compound, space group, system, method, result
molybdenum(IV) selenide(0001), "P-6m2, No. 187", "Se-terminated, with Mo beneath, from the bulk band edges", HSE, electron affinity 3.8 eV
Cl1 O2 Sb1 Zn1, "P21/m, No. 11", -, r2SCAN+rVV10, calculated band gap 3.1 eV